First-principles data

At the DFT-r2SCAN level, a C–Hf defect pair (CO–HfGa) in β-gallium oxide (remark: C_O–Hf_Ga(+5) may not be converged; the host may rearrange around C_O–Hf_Ga(+5)) shows an association energy (positive = bound) for C<sub>O</sub>[4+] + Hf<sub>Ga</sub>[+] ⇌ (C<sub>O</sub>-Hf<sub>Ga</sub>)[5+] of -1.98 eV. At the DFT-HSE06 level, a Sc–Ti defect pair (ScZr–TiZr) in baddeleyite (zirconia) (remark: the host may rearrange around Sc_Zr–Ti_Zr(+1)) shows an association energy (positive = bound) for Sc<sub>Zr</sub>[0] + Ti<sub>Zr</sub>[+] ⇌ (Sc<sub>Zr</sub>-Ti<sub>Zr</sub>)[+] of 0.11 eV. According to PBE0, a Mg–Si defect pair (MgHf–SiHf) in monoclinic hafnium oxide (remark: some electrons of Mg_Hf–Si_Hf(-3) may be the host's own) has an association energy (positive = bound) for Mg<sub>Hf</sub>[2−] + Si<sub>Hf</sub>[−] ⇌ (Mg<sub>Hf</sub>-Si<sub>Hf</sub>)[3−] of 0.29 eV. At the DFT-HSE06 level, a Ga–vacancy defect pair (GaAl–VN) in AlN (aluminum nitride) shows an association energy (positive = bound) for E<sub>F</sub> at the VBM of 0.40 eV, an association energy (positive = bound) for E<sub>F</sub> at midgap of 0.48 eV, an association energy (positive = bound) for E<sub>F</sub> at the CBM of 1.11 eV and an association energy (positive = bound) for neutral pair from neutral constituents of 0.66 eV. At the DFT-HSE06 level, an Al–Ta defect pair (AlZr–TaHf) in HfZrO<sub>4</sub> (HZO) (Pc) (alloy in an ordered configuration) (remark: some electrons of Al_Zr–Ta_Hf(-3) may be the host's own) shows an association energy (positive = bound) for Al<sub>Zr</sub>[−] + Ta<sub>Hf</sub>[2−] ⇌ (Al<sub>Zr</sub>-Ta<sub>Hf</sub>)[3−] of -0.01 eV. At the DFT-HSE06 level, Sc on Ga's site next to interstitial F in wurtzite GaN (P63mc) (remark: Sc_Ga–F_i can rearrange into a lower defect; F_i can rearrange into a lower defect) shows an association energy (positive = bound) for E<sub>F</sub> at midgap of 0.74 eV, an association energy (positive = bound) for E<sub>F</sub> at the CBM of 0.74 eV and an association energy (positive = bound) for neutral pair from neutral constituents of 0.57 eV. At the DFT-HSE06 level, a C–P defect pair (CO–PSi) in alpha-quartz silica (remark: the host may rearrange around C_O–P_Si(+3); C_O–P_Si(+3) may not be converged) shows an association energy (positive = bound) for E<sub>F</sub> at the VBM of -1.40 eV. According to DFT-HSE06, Ca on Y's site next to a vacancy of O in cubic Y2O3 (Ia-3) has an association energy (positive = bound) for Ca<sub>Y</sub>[−] + V<sub>O</sub>[2+] ⇌ (Ca<sub>Y</sub>-V<sub>O</sub>)[+] of 0.94 eV, an association energy (positive = bound) for Ca<sub>Y</sub>[−] + V<sub>O</sub>[+] ⇌ (Ca<sub>Y</sub>-V<sub>O</sub>)[0] of 0.52 eV and an association energy (positive = bound) for Ca<sub>Y</sub>[−] + V<sub>O</sub>[0] ⇌ (Ca<sub>Y</sub>-V<sub>O</sub>)[−] of 0.09 eV.